Computed values

r2SCAN+rVV10 gives a free-standing (-111) film of 5 cation layers cut from monoclinic (P21/c) ZrO2 (with 5 H2O taken up on each face per 44 Å² cell) (remark: not checked against measurements) a mean bond length of OH bound to 2 cations (at the surface) of 2.23 Å, a mean Bader charge of OH bound to 2 cations (at the surface) of -0.70 e, a mean Bader charge of H2O bound to no cations (at the surface) of 0.00 e, a mean bond length of H2O bound to 1 cation (at the surface) of 2.33 Å and a mean Bader charge of H2O bound to 1 cation (at the surface) of -0.01 e.

optB88-vdW//r2SCAN+rVV10 gives the reaction [C6H13S]* + Ru(tmm)(CO)3 → [C6H13S]Ru(tmm)(CO)2* + CO (Ru(tmm)(CO)3 = tricarbonyl(trimethylenemethane)ruthenium) at a full inhibitor layer of hexanethiol (bound by HexSH → C6H13S* + ½ H2; 5.7 per nm²), less one molecule per cell, on clean ruthenium (0001) surface (lateral cell area: 1.57 nm²) (remark: not checked against measurements; from a constrained structure, not a true saddle) a transition-state energy (relative to the separated reactants) of 2.07 eV and an activation barrier (from the adsorbed state) of 2.85 eV.

ωB97X-D3(BJ) gives gaseous Re(OH) (name: hydroxorhenium) a Re-O distance of 1.870 Å.

rev-vdW-DF2 predicts that Al/Co-terminated CoAl(110) with one Co atom 0.2 Å below the surface replaced by Pt has a height of Pt above the clean surface's top atoms of -0.07 Å, a displacement of Pt from the lattice site of 0.13 Å, a distance from Pt to the nearest Al of 2.52 Å, a distance from Pt to the nearest Co of 2.85 Å, a Bader charge of Pt of -2.45 e and a largest displacement of a host atom of 0.09 Å.

r²SCAN predicts that an O atom (bonded to 3 In and 1 Ga; 2.73 Å from the defect) at an O vacancy holding two H (charge 0; as two H on metals; the missing O was bonded to 2 In, 1 Ga and 1 Zn; nearest metals Ga at 2.0 Å, In at 2.4 Å, Zn at 2.4 Å, In at 2.5 Å and In at 3.2 Å) in amorphous 4:1:1 indium-gallium-zinc oxide (remark: not checked against measurements; a learned potential made the glass; with the core hole its sign may differ) has an initial-state O 1s binding-energy shift (relative to its element's mean in the defect-free film) of 0.78 eV and an initial-state O 1s binding-energy shift (relative to the same atom without the defect) of 0.03 eV.

ωB97M-V//ωB97X-D3(BJ) predicts that gaseous Mo(NtBu) (name: (tert-butylimido)molybdenum) (remark: a ground state's spin is unsure) has an electronic energy of the quintet relative to the triplet of 0.19 eV.

transition-state theory on rev-vdW-DF2//r2SCAN+rVV10 gives the reaction Hf(NEtMe)4 → C12H31HfN4* + H* (by C-H scission; Hf(NEtMe)4 = tetrakis(ethylmethylamido)hafnium) at a full inhibitor layer of (dimethylamino)trimethylsilane (bound by SiMe3(NMe2) → SiC5H14N* + ½ H2; 2.0 per nm²) on clean tungsten (110) surface (supercell area 1.48 nm², p_gas = 10 Pa) (remark: not checked against measurements; the inhibitors move aside, over an unknown barrier; with estimated vibrations) a log10 of the reverse rate constant in s⁻¹ (250 °C) of 2.6 and a log10 of the reaction probability per collision (250 °C) of -17.4.

rev-vdW-DF2 gives cyclo[CH(O)CH₂CH₂CHCHCH₂CH₂CH]* → cyclo[CCH₂CH₂CH(O)CHCH₂CH₂CH]* + H* on Rh(111) (remark: this method missed its lab check) an activation barrier from the adsorbed reactant of 0.28 eV.

rev-vdW-DF2 gives N₂H₄* on O-precovered Mo(110), 6.2 O nm⁻² (simulation cell of 1.12 nm² in the surface plane) a net Bader charge on the adsorbate of 0.14 e, a work function change on adsorption of -1.21 eV and a highest harmonic wavenumber of the adsorbate of 3383 cm-1.

r2SCAN on HSE06 geometries predicts that a complex of a carbon dopant on a silicon site and a fluorine dopant on an oxygen site in low quartz (SiO₂) (charge 0, spin 1/2, about C1 symmetry, nucleus: O with 2 Si at 1.61 Å, 3.76 Å from the atom with the most spin) (remark: in a test radical the isotropic part was over 25% off the all-electron value) has an isotropic ¹⁷O hyperfine coupling a of -7.03 MHz and an axial ¹⁷O hyperfine coupling b (A∥ = a + 2b) of -0.55 MHz.

optB88-vdW//r2SCAN+rVV10 predicts that the reaction [C4H9O3P]H* + RuO4 → [C4H9O3P]ORuO2(OH)* at a full inhibitor layer of butylphosphonic acid (bound by BuPO3H2 → PC4H10O3* + ½ H2; 5.6 per nm²) on TiN (100), bare (lateral cell area: 1.78 nm²) (remark: not checked against measurements; an unconfirmed saddle; its electronic state is in doubt) has a transition-state energy (relative to the separated reactants) of 0.63 eV.

PBE0-D3(BJ)/SMD//B3LYP-D4 gives aqueous-phase Si–N bond breaking by HF in silicon nitride modeled by the Si(NHSiH₃)F₂-NHSiH₃ cluster (extra explicit waters: 3, etchant: 1 M, mechanism: associative) (remark: this method missed its lab check) a Gibbs energy of the reactant complex relative to the separated reactants (25 °C) of 26.9 kJ/mol, a Gibbs energy of the first transition state relative to the separated reactants (Si-F forms and 2 H transfers, 25 °C) of 42.9 kJ/mol, a Gibbs energy of the first intermediate relative to the separated reactants (adduct, 25 °C) of 18.5 kJ/mol, a Gibbs energy of the second intermediate relative to the separated reactants (adduct, 25 °C) of -9.2 kJ/mol and a Gibbs energy of the product complex relative to the separated reactants (25 °C) of -36.8 kJ/mol.

B2GP-PLYP-D3(BJ)//ωB97X-D3(BJ) predicts that the gas-phase ion-pair formation e⁻ + ZnMe2(NHMe2) → ZnMe(NHMe2)⁺ + CH3⁻ + e⁻ (remark: not checked against measurements) has a thermochemical threshold energy at 0 K of 7.84 eV.

one-shot HSE06 on r2SCAN+rVV10 orbitals and geometries predicts that a free-standing (111) slab of monoclinic (P21/c) Hf₀.₅Zr₀.₅O₂ with 5 cation layers (Hf/Zr in alternate layers, double-sided adsorption, 3 NH₃ per side, cell area 49 Å²) (remark: this method missed its lab check; sensitive to the arrangement of H; the k-mesh can miss a band edge) has an ionisation energy (from the bulk band edge, face with the higher vacuum level) of 5.82 eV and an ionisation energy (from the bulk band edge, face with the lower vacuum level) of 5.23 eV.

B2GP-PLYP-D3(BJ)//ωB97X-D3(BJ) gives the gas-phase dissociation BMe(OMe) → B(OMe) + CH3 (remark: not checked against measurements) a bond dissociation energy at 0 K of 2.39 eV.

LAK on r2SCAN geometries gives an O atom (bonded to 2 In, 1 Ga and 1 Zn; to 1 In, 1 Ga and 1 Zn without the defect; 3.89 Å from the defect) at interstitial H (charge -1; as H on metal; nearest metals Zn at 1.7 Å, In at 1.8 Å, Ga at 2.8 Å, In at 3.2 Å and Zn at 3.2 Å) in amorphous 1:3:2 indium-gallium-zinc oxide (remark: such values missed their lab check; a learned potential made the glass; the structure isn't a minimum in HSE06; usually not the lowest form at this charge) a quadrupole coupling C_Q of ¹⁷O of 3.11 MHz.